Calculated properties

| Compound | System | Method | Remark | Result |
|---|---|---|---|---|
| reaction Rh(C2H4)2(Cp)* → Rh(C2H4)(Cp)* + C2H4* on Rh(100) | - | harmonic transition-state theory on r2SCAN+rVV10//rev-vdW-DF2 | the same calculation in rev-vdW-DF2 missed its lab check on barriers; an earlier saddle may be higher | log10 of the reaction probability per incident gas molecule at 300 °C 0.0 |
| Pd atom dissolved interstitially in amorphous W4N | relaxed from the largest voids, mean over sites | RPBE on r2SCAN geometries | the same calculation in r2SCAN missed its lab check; a learned potential made the glass; some hops end in hardly any well; single hops understate the barrier to diffusion | migration barrier of the lowest-energy single hop, relative to its starting site 1.83 eV |
| zinc-blende InP | indium-on-phosphorus antisite, net spin 2 μB at charge 0 and 1 μB at charge -1 | r2SCAN | - | generalized coordinate change ΔQ, charge states 0/-1 3.28 amu^½ Å; largest shift in atomic position between the relaxed 0 and -1 charge states 0.16 Å |
| bare tetragonal SrTiO3(001), SrO-ended | ordered monolayer of the sulfonic acid C4H10O3S (R-SO3H → RSO3* + H*, R = butyl, H* on a surface anion), 3.3 molecules per nm², 1 per cell | r2SCAN+rVV10 on rev-vdW-DF2 geometries | not checked against measurements | SAM formation energy per molecule vs the unfunctionalized surface and gas-phase precursor (negative if exothermic) -3.38 eV |